DFT results

CrPt₂Cd [P4/mmm, tetragonal], -2.4% uniaxial strain along [110] | MACE-MPA-0 (machine-learned potential) | E(ε) − E(0): 3.332 meV/atom | uniaxial tensile stress (negative in compression): -2.741 GPa
Ga2Al4P3As3 [P3m1] | MACE-MPA-0 (machine-learned potential) | formation energy: -0.49 eV atom⁻¹
Pb4Sn2S3Se3 [Cm] | DFT (r2SCAN) | average volume per atom: 27.8 Å³ per atom
CdSiCl₆ [R-3, rhombohedral] | DFT (r2SCAN) | hole effective mass (harmonic mean over directions): 1.849 m₀ | Voigt–Reuss–Hill shear modulus: 18.67 GPa | E_VRH: 47.34 GPa | elastic stiffness constant C11: 53.33 GPa | elastic stiffness constant C12: 16.22 GPa
ordered Ni₃Si₀.₅Ge₀.₅ [P4/mmm, tetragonal], +2% uniaxial strain along [100] | OFR2 | average volume per atom: 10.7 Å³ per atom
Mg2Hg3Te5 [I-4m2] | DFT-PBEsol | frequency of the lowest Γ-point optical mode (negative values denote imaginary frequencies): 20.23 cm⁻¹
Pb₂HgZn₂Te₅ [R3m, rhombohedral], on the lattice of Cd2HgZn2Te5 | HSE12 | calculated lowest direct band-gap energy E_dir: 1.430 eV
InTiTe₂ [P4/mmm, tetragonal] | RPA@PBEsol (remark: doubtful: it includes the strain energy of another functional's geometry) | formation energy: -0.39 eV atom⁻¹
InYAl [P-62m, hexagonal] | DFT-PBEsol | average volume per atom: 22.7 Å³ per atom
VMn [Imma, orthorhombic] | PET-OMat-S (machine-learned potential) | formation energy: -0.22 eV atom⁻¹
HfZrSn₂S₈ [C2/m, monoclinic], +2.4% biaxial strain in the (001) plane | DFT (r2SCAN) | electron band mass: 0.22 m₀
Sr₂Sc₂O₅ [P4/mmm, tetragonal], -3% uniaxial strain along [100], other dimensions held | vdW-DF2 | electron band mass: 0.77 m₀
TaNO2F6 [C2/m] | LDA+U | calculated lowest direct band-gap energy E_dir: 3.744 eV
A15 V3Si [Pm-3n], +1.5% shear strain between [110] and [001] | DFT (r2SCAN) | DOS within ~0.2 eV of E_F: 1.422 states/eV per atom | E(ε) − E(0): 0.445 meV/atom | shearing stress: 0.921 GPa
MgGa2Te4 [I422] | DFT (r2SCAN) | formation energy: -0.40 eV atom⁻¹
V4C3 [R-3m] | r2SCAN+SOC | average volume per atom: 9.7 Å³ per atom
BaPb₂ [P6/mmm, hexagonal] | DFT-PBEsol | formation energy: -0.44 eV atom⁻¹
CuInS₂ [Aem2, orthorhombic] | r2SCANh (remark: doubtful: it includes the strain energy of another functional's geometry) | ΔE vs. I-42d order: 38.47 meV/atom
PdAl₂ [Fm-3m, cubic], -0.5% biaxial strain in the (110) plane | MEAM (force field) | average volume per atom: 15.6 Å³ per atom
Ta₂NbGe₃C₆ [P3m1, trigonal] | DFT-PBEsol | K_0: 190 GPa
Rb₄HClBr₂ [P2/m, monoclinic] | hybrid DFT (HSE06) (remark: doubtful) | hole effective mass (harmonic mean over directions): 4.441 m₀
Hg2Pb2SnSe5 [I4/mmm], at 4 GPa | HLE17 | DOS within ~0.2 eV of E_F: 0.189 states/eV per atom
Sr4GaSi3 [Pmm2], -1% uniaxial strain along [001] | DFT (r2SCAN) | longest Ga–X distance (X = first-shell neighbor): 2.550 Å | avg. transverse strain ε_T: 0.194 %
SrCaAs₄O₈ [Cm, monoclinic] | rev-vdW-DF2 | average volume per atom: 16.2 Å³ per atom